Simulation summary

Formula; Symmetry; System; Functional; Remark; Result
amorphous InGaZnO4 with 6.9 OH per nm²; -; "Cl atom (bonded to Si, and to Zn of the surface; accepting an H bond from O) of intact adsorbed SiCl4, coverage 0.86 per nm²"; r2SCAN on r2SCAN+rVV10 geometries; "one small patch, and a learned potential made the glass; the surface is metastable, as it has a lower form; at best metastable, as a reacted form is lower"; "ground-state Bader charge of Cl -0.71 e; final-state partial charge on Cl from Bader analysis, including the charge of the core hole -0.02 e; number of electrons gained by the adsorbate on core-hole formation from Bader analysis, which overestimates the charge transfer 0.20"
O(2×2)/Ru(0001) surface with hcp-site O at 1/4 ML coverage; -; "Cl atom (bonded to 3 Ru of the surface; one of 2 alike) of reacted PCl3 (split into ClP (on O and Ru) and 2 × Cl (on Ru)), adsorption density 0.99 nm⁻²"; r2SCAN on r2SCAN+rVV10 geometries; other products may be lower; "ground-state Bader charge of Cl -0.41 e; final-state partial charge on Cl from Bader analysis, including the charge of the core hole 0.01 e; number of electrons gained by the adsorbate on core-hole formation from Bader analysis, which overestimates the charge transfer 0.64; full span of initial-state Cl 2p3/2 XPS shifts within the set of like atoms (highest − lowest) 0.07 eV"
Mo(110), with half a layer of O in threefold hollows (2×1); -; "Cl atom (in Cl3Hf; bonded to Hf, and to 2 Mo of the surface) of the adsorbed product of the step HfCl4 → HfCl3* + Cl*, coverage 0.89 per nm²"; r2SCAN on r2SCAN+rVV10 geometries; the product may have lower forms; "ground-state Bader charge of Cl -0.64 e; final-state partial charge on Cl from Bader analysis, including the charge of the core hole -0.04 e; number of electrons gained by the adsorbate on core-hole formation from Bader analysis, which overestimates the charge transfer 0.53"
(-111)-oriented monoclinic HfO2 after surface hydroxylation (2.3 × 10¹⁴ terminal and 2.3 × 10¹⁴ bridging OH groups/cm²); -; "Cl atom (in Cl4Ta; bonded to Ta, and to Hf of the surface; Cl-Ta 2.49 Å, Cl-surface Hf 2.59 Å) of the adsorbed product of the step O-H* + TaCl5 → O-TaCl4* + HCl, adsorption density 0.76 nm⁻²"; r2SCAN on r2SCAN+rVV10 geometries; the product may have lower forms; "ground-state Bader charge of Cl -0.61 e; final-state partial charge on Cl from Bader analysis, including the charge of the core hole 0.04 e; number of electrons gained by the adsorbate on core-hole formation from Bader analysis, which overestimates the charge transfer 0.22"
α-cristobalite SiO2(101) surface with 4.9 single silanol groups per nm²; -; "Cl atom (in Cl4HMoO; bonded to Mo; one of 4 alike) of the adsorbed product of the step O-H* + MoOCl4 → O-MoCl4(OH)*, adsorption density 0.61 nm⁻²"; r2SCAN on r2SCAN+rVV10 geometries; the product may have lower forms; "ground-state Bader charge of Cl -0.44 e; final-state partial charge on Cl from Bader analysis, including the charge of the core hole 0.10 e; number of electrons gained by the adsorbate on core-hole formation from Bader analysis, which overestimates the charge transfer 0.18; full span of initial-state Cl 2p3/2 XPS shifts within the set of like atoms (highest − lowest) 0.61 eV"
bare InP(110); -; "Cl atom (bonded to Hf, and to In of the surface; one of 2 alike) of intact adsorbed HfCl4, coverage 0.68 per nm²"; r2SCAN on r2SCAN+rVV10 geometries; -; "ground-state Bader charge of Cl -0.67 e; final-state partial charge on Cl from Bader analysis, including the charge of the core hole 0.01 e; number of electrons gained by the adsorbate on core-hole formation from Bader analysis, which overestimates the charge transfer 0.25"
am-Al2O3 with a surface OH concentration of 7.2 per nm²; -; "Cl atom (bonded to Hf; accepting an H bond from O) of intact adsorbed HfCp2Cl2, adsorption density 0.90 nm⁻²"; r2SCAN on r2SCAN+rVV10 geometries; "one small patch, and a learned potential made the glass; the surface is metastable, as it has a lower form"; "ground-state Bader charge of Cl -0.70 e; final-state partial charge on Cl from Bader analysis, including the charge of the core hole 0.03 e; number of electrons gained by the adsorbate on core-hole formation from Bader analysis, which overestimates the charge transfer 0.09"
hydroxyl-covered monoclinic ZrO2(-111) with a bridging OH density of 4.5 × 10¹⁴ cm⁻²; -; Cl atom (bonded to Zr of the surface) of reacted Cl2 (split into Cl (on Zr) and ClHO (with OH from the slab, on Zr)), adsorption density 0.75 nm⁻²; r2SCAN on r2SCAN+rVV10 geometries; other products may be lower; "ground-state Bader charge of Cl -0.70 e; final-state partial charge on Cl from Bader analysis, including the charge of the core hole 0.02 e; number of electrons gained by the adsorbate on core-hole formation from Bader analysis, which overestimates the charge transfer 0.29"
Cu(111) (clean surface); -; "Cl atom (bonded to Mo, and to Cu of the surface; one of 2 alike) of intact adsorbed MoCl5, adsorption density 1.14 nm⁻²"; r2SCAN on r2SCAN+rVV10 geometries; may include a change of magnetic state; "final-state partial charge on Cl from Bader analysis, including the charge of the core hole -0.01 e; number of electrons gained by the adsorbate on core-hole formation from Bader analysis, which overestimates the charge transfer 0.60"
bare (110) face of RuAl; -; "Cl atom (bonded to Al and 2 Ru of the surface; one of 2 alike) of reacted SOCl2 (split into OS (on Al and Ru) and 2 × Cl (on Al and Ru)), adsorption density 1.00 nm⁻²"; r2SCAN on r2SCAN+rVV10 geometries; other products may be lower; "ground-state Bader charge of Cl -0.62 e; final-state partial charge on Cl from Bader analysis, including the charge of the core hole -0.10 e; number of electrons gained by the adsorbate on core-hole formation from Bader analysis, which overestimates the charge transfer 0.56"
Si(100)-(2×1):Cl with Cl–Si–Si–Cl dimers; -; "surface Cl atom (bonded to Hf of the adsorbate; 2.7 Å above the adsorbate-free surface's top heavy atom) beside reacted HfBr4 (split into Br3ClHf (with Cl from the slab, with no bond to the surface) and Br (on Si)), adsorption density 0.85 nm⁻²"; r2SCAN on r2SCAN+rVV10 geometries; other products may be lower; "ground-state Bader charge of Cl -0.58 e; final-state partial charge on Cl from Bader analysis, including the charge of the core hole 0.10 e"
bare CoSi2(111), ending in a Si-Co-Si trilayer; -; "Cl atom (bonded to Ta; Cl-Ta 2.28 Å; one of 2 alike) of intact adsorbed TaCl5, coverage 0.91 per nm²"; r2SCAN on r2SCAN+rVV10 geometries; at best metastable, as a reacted form is lower; "ground-state Bader charge of Cl -0.50 e; final-state partial charge on Cl from Bader analysis, including the charge of the core hole 0.03 e; number of electrons gained by the adsorbate on core-hole formation from Bader analysis, which overestimates the charge transfer 0.70"
pristine C54 TiSi2(001); -; Cl atom (bonded to Ta) of intact adsorbed TaCl5, adsorption density 0.64 nm⁻²; r2SCAN on r2SCAN+rVV10 geometries; "the thin slab distorts; the surface is metastable, as it has a lower form; at best metastable, as a reacted form is lower; a charge-transfer final state, so the main line may lie higher"; "final-state partial charge on Cl from Bader analysis, including the charge of the core hole 0.02 e; number of electrons gained by the adsorbate on core-hole formation from Bader analysis, which overestimates the charge transfer 0.79"
TaN; P-62m; interstitial Cl, most stable site, Cl takes a site of N and pushes that atom out, Cl next to 5 Ta and 3 N, host N displaced off the lattice sites; r²SCAN; -; "QTAIM atomic charge q(Cl) -0.91 e; QTAIM atomic basin volume of Cl 14.0 Å^3"
bare (010) surface of NiSi (space group Pnma, b < a and b < c); -; Cl atom (bonded to Ta, and to Si of the surface) of intact adsorbed TaCl5, adsorption density 0.89 nm⁻²; r2SCAN on r2SCAN+rVV10 geometries; "the thin slab distorts; the surface is metastable, as it has a lower form; at best metastable, as a reacted form is lower"; "ground-state Bader charge of Cl -0.73 e; final-state partial charge on Cl from Bader analysis, including the charge of the core hole -0.10 e; number of electrons gained by the adsorbate on core-hole formation from Bader analysis, which overestimates the charge transfer 0.55"
hydroxyl-covered hexagonal La2O3(0001) bearing 10.0 OH groups per square nanometer; -; "Cl atom (in ClMoO2; bonded to Mo) of the adsorbed product of the step O-H* + MoO2Cl2 → O-MoO2Cl* + HCl, adsorption density 0.83 nm⁻²"; r2SCAN on r2SCAN+rVV10 geometries; "one of several forms of this termination; the surface is metastable, as it has a lower form; the product may have lower forms"; ground-state Bader charge of Cl -0.66 e
TiN(111) with a complete O monolayer at the would-be N positions and 1/3 ML of H bound to O; -; "Cl atom (bonded to Al; accepting an H bond from O) of intact adsorbed AlMe2Cl, adsorption density 1.08 nm⁻²"; r2SCAN on r2SCAN+rVV10 geometries; an idealized termination; ground-state Bader charge of Cl -0.79 e
β-Si3N4(10-10) with 4.5 NH2 and 4.5 NH per nm²; -; "Cl atom (in Cl3Hf; bonded to Hf; accepting an H bond from N; one of 2 alike) of the adsorbed product of the step N-H* + HfCl4 → N-HfCl3* + HCl, coverage 0.76 per nm²"; r2SCAN on r2SCAN+rVV10 geometries; the product may have lower forms; "ground-state Bader charge of Cl -0.71 e; final-state partial charge on Cl from Bader analysis, including the charge of the core hole 0.04 e; number of electrons gained by the adsorbate on core-hole formation from Bader analysis, which overestimates the charge transfer 0.20; full span of initial-state Cl 2p3/2 XPS shifts within the set of like atoms (highest − lowest) 0.09 eV"
hydroxylated anatase TiO2(001) at a terminal OH coverage of 4.7 nm⁻²; -; "Cl atom (in Cl3Hf; bonded to Hf; Cl-Hf 2.35 Å; one of 2 alike) of the adsorbed product of the step O-H* + HfCl4 → O-HfCl3* + HCl, adsorption density 0.78 nm⁻²"; r2SCAN on r2SCAN+rVV10 geometries; "the real surface's full reconstruction is left out; the product may have lower forms"; "ground-state Bader charge of Cl -0.62 e; final-state partial charge on Cl from Bader analysis, including the charge of the core hole 0.09 e; number of electrons gained by the adsorbate on core-hole formation from Bader analysis, which overestimates the charge transfer 0.17; full span of initial-state Cl 2p3/2 XPS shifts within the set of like atoms (highest − lowest) 0.12 eV"
TaC; Fm-3m; Cl trapped at a vacancy of C, Cl next to 6 Ta and 12 C; r²SCAN; -; "QTAIM atomic charge q(Cl) -0.88 e; QTAIM atomic basin volume of Cl 15.1 Å^3"
Ir(111) (clean surface); -; "Cl atom (in BCl2; bonded to B) of reacted BCl3 (split into BCl2 (on Ir) and Cl (on Ir)), adsorption density 0.98 nm⁻²"; r2SCAN on r2SCAN+rVV10 geometries; other products may be lower; "ground-state Bader charge of Cl -0.71 e; final-state partial charge on Cl from Bader analysis, including the charge of the core hole -0.04 e; number of electrons gained by the adsorbate on core-hole formation from Bader analysis, which overestimates the charge transfer 0.71"
bare (10-10) face of AlN; -; Cl atom (bonded to Al of the surface) of reacted BCl3 (split into BCl2 (on Al and N) and Cl (on Al)), adsorption density 1.08 nm⁻²; r2SCAN on r2SCAN+rVV10 geometries; other products may be lower; "ground-state Bader charge of Cl -0.84 e; final-state partial charge on Cl from Bader analysis, including the charge of the core hole -0.01 e; number of electrons gained by the adsorbate on core-hole formation from Bader analysis, which overestimates the charge transfer 0.15"
bare (110) face of NiAl; -; "Cl atom (bonded to Mo, and to Al of the surface; one of 2 alike) of intact adsorbed MoO2Cl2, adsorption density 1.08 nm⁻²"; r2SCAN on r2SCAN+rVV10 geometries; -; "ground-state Bader charge of Cl -0.73 e; final-state partial charge on Cl from Bader analysis, including the charge of the core hole -0.09 e; number of electrons gained by the adsorbate on core-hole formation from Bader analysis, which overestimates the charge transfer 0.56"
2H-tungsten diselenide; -; chlorine–phosphorus defect pair (Cl_Se–P_Se), 2H polytype, at the measured lattice, charge 0, atom: Cl with 3 W at 2.47 Å, part of the defect; r²SCAN; -; ground-state Bader charge of Cl -0.56 e